1. ZrMnO₃ [P6₃cm, hexagonal]: r²SCAN+U volume 12.2 Å³/atom
2. WTlOCl₄ [C2/m, monoclinic]: r²SCAN+U+rVV10 field gradient Vzz (Tl) 4.58 ×10²¹ V/m², field gradient's asymmetry (Tl) 0.73, field gradient Vzz (W) -21.7 ×10²¹ V/m², field gradient's asymmetry (W) 0.29, field gradient Vzz (O) 1.40 ×10²¹ V/m², field gradient's asymmetry (O) 0.21
3. Ga₂Zn₂La [I4/mmm, tetragonal]: r2SCAN meta-GGA quadrupole coupling size (Zn) 10.4 MHz, highest NQR line (Zn) 3.12 MHz, field gradient Vzz (Ga) 1.89 ×10²¹ V/m², field gradient's asymmetry (Ga) 0.00, quadrupole coupling size (Ga) 7.81 MHz, highest NQR line (Ga) 3.91 MHz
4. In₅CuIrLa [Imm2, orthorhombic]: r2SCAN meta-GGA energy of formation -0.38 eV/atom
5. PtSr₄ [Cmce, orthorhombic]: r²SCAN+rVV10 mean Bader basin volume (Sr) 41.2 Å³, mean Bader basin volume (Pt) 60.7 Å³
6. Ni₈P₂S [C2/m, monoclinic]: r2SCAN meta-GGA plasma frequency 3.52 eV, rms Fermi velocity 3.02 ×10⁵ m/s, resistivity times mean free path 13.3 ×10⁻¹⁶ Ω m², lowest plasma frequency 2.95 eV, highest plasma frequency 4.11 eV, resistivity times mean free path along best axis 10.3 ×10⁻¹⁶ Ω m²
7. LaPt2In [Amm2]: r2SCAN meta-GGA interband ε2 (3 eV) 16, interband ε2 (5 eV) 8.2
8. Au₂La₅O₂ [Fmmm, orthorhombic]: r²SCAN+rVV10 shear modulus 21.5 GPa, Young's modulus 58.8 GPa, Poisson ratio 0.36, density 7.87 g/cm³, hydrostatic bulk modulus 72.2 GPa, universal anisotropy index 0.14